r2SCAN, from the Fermi surface predicts that MgGa₂ (space group P6₃/mmc) has a mean plasma frequency of 5.01 eV.
r2SCAN+rVV10, from the Fermi surface predicts that Nb₂PTe₂ (space group R3̄m) has a mean plasma frequency of 3.45 eV.
r2SCAN+rVV10, from the Fermi surface gives BaMo₃Te₃ (space group P6₃/m) a mean plasma frequency of 2.38 eV.
r2SCAN, from the Fermi surface predicts that TiRe2 (space group P-3m1) has a mean plasma frequency of 6.61 eV.
r2SCAN+rVV10, from the Fermi surface gives Li₅Pd₂ (space group P4/mbm) a mean plasma frequency of 5.38 eV.
r2SCAN+rVV10, from the Fermi surface predicts that CoNbTe₂ (space group Cmce) has a mean plasma frequency of 1.63 eV.
r2SCAN+rVV10, from the Fermi surface gives Ho3Ru2Ge3 (space group Cmcm) a mean plasma frequency of 2.21 eV.
r2SCAN, from the Fermi surface predicts that Y₅AlSn₂ (space group Cmcm) has a mean plasma frequency of 1.09 eV.